First-principles data

GGA-PBEsol run on Li3Zr2Ir3B in No. 160, substitutional sulfur on the boron site (S(B)), 1 in every 4 substituted finished: density of states within about 0.4 eV of the Fermi level = 0.496 states/eV per atom
SCAN run on Pb5Sb in R32, neutral Pb vacancy (next to 10 Pb and 2 Sb), 24-atom cell finished: density of states within about 0.4 eV of the Fermi level = 0.526 states/eV per atom
LDA run on AuAg3 in No. 65, neutral silver-on-gold antisite defect (Ag(Au)), periodic cell with 32 atoms (remark: doubtful) finished: density of states within about 0.4 eV of the Fermi level = 0.252 states/eV per atom
GGA-PBEsol run on HfTiSi2 in No. 166, substitutional vanadium on the titanium site, 1 in every 8 substituted finished: density of states within about 0.4 eV of the Fermi level = 0.321 states/eV per atom
r2SCAN+D3(BJ) run on W2HfMoS4Se4 in No. 6 (remark: doubtful) finished: density of states within about 0.4 eV of the Fermi level = 0.290 states/eV per atom
GGA-PBEsol run on Nb2AlN3 in No. 12, substitutional sulfur on the nitrogen site (S(N)) (next to 3 Al and 3 Nb), 1 in every 18 substituted finished: density of states within about 0.4 eV of the Fermi level = 0.308 states/eV per atom
r²SCAN run on Ta2W2Ge3Si5 in No. 6, neutral germanium-on-silicon antisite defect (Ge(Si)) (site 4 of 5), periodic cell with 24 atoms finished: density of states within about 0.4 eV of the Fermi level = 0.235 states/eV per atom
LDA run on nickel finished: density of states within about 0.4 eV of the Fermi level = 1.530 states/eV per atom, spin polarisation near the Fermi level = -61.05 %, largest spin moment on one atom = 0.600 μB [experiment: ordered moment 0.6 μB (fcc, for Ni, 0 K, neutron diffraction)]
GGA-PBEsol run on Ni3RuSi8 in No. 221 finished: density of states within about 0.4 eV of the Fermi level = 0.246 states/eV per atom
GGA-PBEsol run on HfTaNb2C4 in No. 123 (remark: doubtful) finished: density of states within about 0.4 eV of the Fermi level = 0.327 states/eV per atom
r²SCAN run on Li2AuCd in No. 225, neutral gold-on-lithium antisite defect (Au(Li)), periodic cell with 32 atoms finished: density of states within about 0.4 eV of the Fermi level = 0.268 states/eV per atom
LDA run on CoNi2Ge6 in No. 71 finished: density of states within about 0.4 eV of the Fermi level = 0.398 states/eV per atom
r²SCAN run on MgAl2 in I4/mmm finished: density of states within about 0.4 eV of the Fermi level = 0.393 states/eV per atom
BLYP run on MoCoSi in No. 216, substitutional aluminum on the silicon site (Al(Si)), doped with 12.5% aluminum (remark: doubtful: the average over energy may be far from the value at the Fermi level itself, and can even change the other way) finished: density of states within about 0.4 eV of the Fermi level = 0.992 states/eV per atom, spin polarisation near the Fermi level = 29.19 %
GGA-PBE run on TiMo in No. 221 finished: density of states within about 0.4 eV of the Fermi level = 1.433 states/eV per atom
GGA-PBEsol run on Ag4In7Bi in No. 38 (remark: doubtful) finished: density of states within about 0.4 eV of the Fermi level = 0.377 states/eV per atom